Computed values

| formula | theory | remark | log10 of the forward rate constant in s⁻¹ (200 °C) | log10 of the forward rate constant in s⁻¹ (300 °C) | log10 of the forward rate constant in s⁻¹ (400 °C) | log10 of the backward rate constant in s⁻¹ (300 °C, per site at unit coverages) |
|---|---|---|---|---|---|---|
| CH3CO(ads) → CH3(ads) + CO(ads) on Ru(0001) | harmonic transition-state theory on r2SCAN+rVV10//rev-vdW-DF2 | the same calculation in rev-vdW-DF2 missed its lab check on barriers | 4.1 | 5.5 | 6.6 | -2.5 |
| Al(CH3)2(ads) → Al(CH3)(ads) + CH3(ads) on Mo(111) | harmonic transition-state theory on rev-vdW-DF2 | this method missed its lab check on barriers | 8.7 | 9.3 | 9.8 | 8.5 |